{"compound": "N on O's site near the interface of amorphous Al2O3 on amorphous InGaZn4O7", "system": "6.4 Å into the amorphous InGaZn4O7 from interface 1", "method": "r2SCAN", "remark": "one site in one model; a metastable level in HSE06; the glass itself may hold the carrier; a nearby site is lower; a lower state of another sort isn't counted; includes a wider rearrangement of the stack; the same calculation in HSE06 missed its lab check", "E(+5/+4) − E_V, with E_V of amorphous InGaZn4O7 [eV]": 0.56}
{"compound": "near-interface N_O in an a-HfO2/a-InGaZn4O7 stack", "system": "a-InGaZn4O7 side, 1.9 Å from interface 2, local coordination 1 Ga + 1 In + 2 Zn", "method": "r2SCAN", "remark": "one site in one model; a metastable level in HSE06; the glass itself may hold the carrier; includes a wider rearrangement of the stack; not converged with the cell's size; the same calculation in HSE06 missed its lab check", "E(+2/+1) − E_V, with E_V of amorphous InGaZn4O7 [eV]": 0.50, "E(0/-1) − E_V, with E_V of amorphous InGaZn4O7 [eV]": 0.62}